Simulation summary

Task: estimate the r2SCAN on r2SCAN+rVV10 geometries result for an O atom (bonded to O and 2 Hf of the surface) of adsorbed atomic O on (001) facet of monoclinic-phase HfO2, fluorinated to 7.6 bridging F per nm² (coverage 0.95 per nm²) (remark: one of several forms of this termination; the surface is metastable, as it has a lower form).
Answer: Bader effective charge of oxygen in the ground state -0.63 e

Q: What does r2SCAN on r2SCAN+rVV10 geometries give for an O atom (in C12H28HfO4; bonded to C and Hf; O-C 1.41 Å, O-Hf 1.94 Å) of reacted Hf(OiPr)4 (split into C9H21HfO3 (on O) and C3H7O (on Si)) on amorphous SiO2 with a surface OH density of 4.1 nm⁻² (coverage 0.34 per nm²) (remark: one small patch, and a learned potential made the glass; the surface is metastable, as it has a lower form; other products may be lower)?
A: The Bader effective charge of oxygen in the ground state is -1.24 e, the atoms-in-molecules (AIM) charge on O with the core vacancy present and its charge counted is -0.71 e and the gain in QTAIM electron population of the adsorbate due to the core hole (exaggerates the charge transfer) is 0.11.